Computed values

- Sc solute at the Σ9(221)[1-10] STGB in fcc Cu, Γ = 1/0.77 atoms/nm²: r²SCAN (remark: only its sign was checked against measurements) Rice-Wang change in the work of separation per solute atom (negative if embrittling) (solute at its most stable site on either fracture surface) -0.04 eV, change in the work of separation per area (solute at its most stable site on either fracture surface) -0.01 J/m²
- Mo substituting for Al at the Σ3 (111)[1-10] symmetric tilt grain boundary in CsCl-type NiAl, one solute atom per 0.57 nm²: r²SCAN (remark: not checked against measurements) Rice-Wang change in the work of separation per solute atom (negative if embrittling) (solute at its most stable site on either fracture surface) 0.02 eV, change in the work of separation per area (solute at its most stable site on either fracture surface) 0.01 J/m², free-surface segregation energy from a substitutional site in bulk NiAl (negative if bound) (solute at its most stable site on either fracture surface) -0.79 eV